Calculated properties

bare GaAs(110) with an in-plane strain of −3.0%, reaction AsH3(g) → AsH2* + H* (dissociative adsorption; AsH2 goes to the Ga atom and H to the As atom) at two bonded surface atoms (bare Ga and bare As), in-plane supercell area 1.27 nm²
functional: RPBE//r2SCAN+rVV10
remark: not checked against measurements
adsorption energy before reaction (negative if bound): -0.01 eV
reaction energy (from the separated reactants to the product): 0.51 eV
reaction energy (from the separated reactants to the product, at the best site found): -0.06 eV

breaking of the Si-N bond in a cluster model of SiCN, SiF3-N(CH3)2, on reaction with HF in the aqueous phase, 1 M etchant, 3 more waters treated explicitly, associative channel
functional: DLPNO-CCSD(T)/CBS//B3LYP-D4 plus ωB97M-V/SMD solvation
remark: this method missed its lab check; no saddle was found, so a constrained structure stands in for it
Gibbs energy of the fourth transition state relative to the separated reactants (Si-N breaks, 25 °C): -17.5 kJ/mol

alpha-Al2O3, complex of Ga substituting for Al and Ga substituting for Al, charge +1, spin 1/2, about C1 symmetry, nucleus: Al with 6 O at 1.82 to 1.99 Å, 1.86 Å from the atom with the most spin
functional: DD-PBE0 on HSE06 geometries
remark: the isotropic part lacks core polarization
isotropic ²⁷Al hyperfine coupling a: -27.5 MHz
axial ²⁷Al hyperfine coupling b (A∥ = a + 2b): 1.01 MHz

Mo (Im-3m, #229), Si_Mo-H_i pair, supercell of 108 sites, pair distance 4.75 Å, 1 shared host neighbour, H with 4 neighbouring Mo
functional: PBEsol on rescaled r2SCAN geometries
remark: not checked against measurements
binding energy (positive if they attract): 0.015 eV

gas-phase oxidative-addition intermediate (reactants Ni(CO)3 + HBr, product NiHBr(CO)3), singlet spin state, old bonds retained alongside the new
functional: r2SCAN-D4//ωB97X-D3(BJ)
remark: not checked against measurements
enthalpy at 298 K relative to the separated reactants: -22.7 kJ/mol

ordered Hf0.5Zr0.5O2 (Pc, #7), Co substituting for Hf, polar orthorhombic phase, Hf and Zr in alternate (001) planes, charge 0, spin 5/2, about C1 symmetry, nucleus: O with 1 Co at 1.96 Å and 2 Zr at 2.05 to 2.17 Å, 1.96 Å from the atom with the most spin
functional: PBEsol on HSE06 geometries
remark: a lower, rearranged state exists
isotropic ¹⁷O hyperfine coupling a: -12.7 MHz
axial ¹⁷O hyperfine coupling b (A∥ = a + 2b): -3.85 MHz
quadrupole coupling eQVzz/h of ¹⁷O: -2.79 MHz
net spin on the atom (in its Voronoi cell): 0.260 electrons

wurtzite ZnO (P63mc), Cu on Zn's site next to S on O's site, charge +2, spin 1/2, about C1 symmetry, nucleus: Zn with 4 O at 1.91 to 2.03 Å and 1 Cu at 2.59 Å, 2.59 Å from the atom with the most spin
functional: DD-PBE0 on HSE06 geometries
net spin on the atom (in its Voronoi cell): 0.005 electrons

SiGe (F-43m) with Mg on 6.25% of the Ge sites (1.5×10²¹ cm⁻³), ordered alloy, periodic array of neutral dopants, at the undoped r2SCAN lattice, no spin-orbit coupling
functional: LAK on r2SCAN geometries
remark: not checked against measurements
shift of the valence band edge on doping (aligned at the host's cores): 0.455 eV
spectral weight kept by the valence band edge: 72 %
share of the valence band edge on Mg: 3.3 %
shift of the conduction band edge on doping (aligned at the host's cores): 0.159 eV
spectral weight kept by the conduction band edge: 94 %
share of the conduction band edge on Mg: 0.9 %

Ta5N6 (P6_3/mcm, #193), Zn substituting for N
functional: PBEsol on r2SCAN geometries
remark: not checked against measurements
solution energy (against bulk Zn and N2): 3.98 eV

wurtzite AlN with Mg on 25% of the cation sites and Zr on 25% of the cation sites, with the dopants confined to every second basal plane, stress-free, Al24Mg12Zr12N48 cell
functional: DFT (LDA)
remark: the same calculation in r2SCAN+rVV10 missed its lab check
optical permittivity perpendicular to c: 5.88
optical permittivity along c: 6.09

single-silanol-terminated (101) surface of α-cristobalite SiO2 with a hydroxyl density of 4.9 nm⁻², etch step (*NH)SiF3 + HF(g) → *NH2 + SiF4(g) (HF breaking the last Si-N back bond), A_cell = 1.63 nm²
functional: r2SCAN+rVV10
remark: the reference surface relaxed to a lower form
highest occupied level of the slab (before the step, relative to vacuum): -7.88 eV
lowest unoccupied level of the slab (before the step, relative to vacuum): -1.61 eV
highest occupied level of the slab (after the step, with any gaseous product gone, relative to vacuum): -6.72 eV
lowest unoccupied level of the slab (after the step, with any gaseous product gone, relative to vacuum): -1.44 eV

zinc blende ZnO with Na on 16.7% of the cation sites and Ga on 16.7% of the cation sites, stress-free, one quasi-random Zn32Na8Ga8O48 cell
functional: HSE06 on r2SCAN+rVV10 geometries
remark: this method missed its lab check
calculated band gap (counting any defect levels): 2.3 eV

solid Nb2Sr(dmae)2(C2H6O)2(OEt)10 (C2H6O has SMILES CCO), molecular crystal, space group Pbcn, 4 formula units per primitive cell, an ordered model of a disordered crystal
functional: rev-vdW-DF2
shortest intermolecular C-C contact: 3.63 Å

reaction Ni(acac)2(g) + 1/2 (CH3)3CNH2(g) → Ni(s) + 2 Hacac(g) + 3/4 C2H4(g) + 1/2 HCN(g), Hacac: acetylacetone (enol), acac: acetylacetonate
functional: r2SCAN+rVV10//rev-vdW-DF2
remark: this method missed its lab check, putting depositions too far uphill
electronic reaction energy: 1.92 eV
reaction free energy with each gas at 1 bar (200 °C): 0.26 eV
reaction free energy with each gas at 1 bar (300 °C): -0.04 eV
reaction free energy with each gas at 1 bar (400 °C): -0.34 eV

beta-Ga2O3 (C2/m), Ca on Ga's site next to Ge on Ga's site, charge +1, spin 1/2, on the Ga site with 4 O at a mean 1.84 Å and the Ga site with 6 O at a mean 2.00 Å, about C1 symmetry, nucleus: Ga with 6 O at 1.93 to 2.07 Å, 2.07 Å from the atom with the most spin
functional: DD-PBE0 on HSE06 geometries
remark: the isotropic part lacks core polarization
isotropic ⁶⁹Ga hyperfine coupling a: -43.7 MHz
axial ⁶⁹Ga hyperfine coupling b (A∥ = a + 2b): -0.56 MHz

Si dangling bond back-bonded to three O atoms near the SiO2/Si(110) interface, 4.3 Å into the amorphous SiO2 from interface 2, total charge 0, reaction: Si-H + HCl → Si-Cl + H2
functional: r2SCAN+rVV10
remark: one path at one site in one model; the reactants have a lower arrangement; not checked against measurements
forward barrier: 1.00 eV
reaction energy (final less initial state): -1.49 eV

interstitial hydrogen in an a-ZrO2 stack contacted on both sides by TiN(001) electrodes, with an O excess of 5.2 nm⁻², in the electrode, 2.7 Å from interface 1, 8.6×10¹³ cm⁻²
functional: LAK
remark: one site in one model; only its sign was checked against measurements
shift of the electron barrier (positive if the effective work function rises): -0.04 eV

ScN (Fm-3m, #225), shear plane (110), shear direction [1-10], remaining stresses zero
functional: DFT-r2SCAN
stiffness of the softest long-wavelength acoustic wave (at 3.5% shear strain): 137.6 GPa

adjacent phosphorus substituents on two selenium sites of the same plane in free-standing monolayer 2H-WSe2
functional: DFT-HSE06
remark: not checked against measurements
formation energy when neutral (from black P and solid Se): 3.08 eV

bare rutile SnO2(110), ordered monolayer of the alcohol C4H10O (R-OH → RO* + H*, R = butyl, H* on a surface anion)
functional: BEEF-vdW on rev-vdW-DF2 geometries
remark: not checked against measurements; sensitive to the slab's thickness; a small difference, which magnifies errors
reaction energy per added molecule (on going from 2.33 to 3.11 per nm², negative if favourable): -1.3 eV

the gas-phase ion-pair formation e⁻ + ScCl3(py) → ScCl3⁻ + pyridine⁺ + e⁻, py: pyridine
functional: PBE0-D3(BJ)//ωB97X-D3(BJ)
remark: not checked against measurements
thermochemical threshold energy at 0 K: 8.80 eV

HfS2 (P-3m1) with 5.56% of the S sites occupied by As (1.7×10²¹ cm⁻³), regular array of neutral impurities in a bulk layered crystal clamped at its undoped r2SCAN+rVV10 lattice
functional: r2SCAN+rVV10
remark: not checked against measurements
mean linear lattice strain if the cell were freed: -0.352 %
lattice strain along c if the cell were freed: -1.565 %
lattice strain perpendicular to c if the cell were freed: 0.254 %
linear lattice strain per dopant density: -2.13 Å³
calculated change in the band gap from the dopants' lattice strain alone: -0.054 eV

OsAl (Pm-3m, #221), Si diffusion via vacancies, substituting for Al, as a complex with a vacant Al site
functional: DFT-r2SCAN
remark: in the lowest pair an atom of Os has filled the Al vacancy and left its own site empty
Bader charge of Si (in the lowest state): 1.01 e
magnetic moment of Si (in the lowest state): 0 μB
relaxation volume (in the lowest state): -2.9 Å³
shortest Si-Os distance (in the lowest state): 2.52 Å
shortest Si-Al distance (in the lowest state): 3.01 Å

amorphous oxide with a metal composition of In:Ga:Zn = 5:1:3, O atom (neighbours Ga at 1.88 Å (which has 4 O), Zn at 2.06 Å (4 O), Zn at 2.12 Å (5 O), In at 2.25 Å (6 O)), sample 6, generated by quenching, no defect introduced
functional: DFT-r2SCAN
remark: not checked against measurements; a learned potential made the glass
initial-state O 1s binding-energy shift (relative to its element's mean in the defect-free film): 0.28 eV